Computed values

Al(CH₃)F₂/Rh(211)
functional: rev-vdW-DF2
remark: some starts fell apart, so it may be short-lived
minimum bond length from adsorbed-species aluminum to surface rhodium: 2.45 Å
minimum bond length from adsorbed-species carbon to surface rhodium: 2.13 Å
minimum bond length from adsorbed-species fluorine to surface rhodium: 2.34 Å
Al–C bond length in the adsorbate: 2.36 Å
longest C-H bond length in the adsorbate: 1.11 Å
longest Al-F bond length in the adsorbate: 1.73 Å

AlH₂I adsorbate on the Al/Rh-terminated RhAl(110) facet
functional: rev-vdW-DF2
remark: a bond is so stretched that an adsorbate may be little more than its pieces; some starts fell apart, so it may be short-lived
minimum bond length from adsorbed-species aluminum to surface rhodium: 2.42 Å
shortest bond between an Al atom of the adsorbate and an Al atom of the surface: 2.94 Å
minimum bond length from adsorbed-species hydrogen to surface rhodium: 1.65 Å
Al–H bond length in the adsorbate: 2.03 Å
Al–I bond length in the adsorbate: 2.47 Å